DFT results

(10-10)-oriented ordered Zr0.5Ti0.5N surface [R-3m, rhombohedral], film thickness 4.5 Å by GGA-PBEsol => average nearest-neighbour interatomic distance 1.993 Å, film thickness (nucleus to nucleus) 3.396 Å, shortest interatomic distance 1.893 Å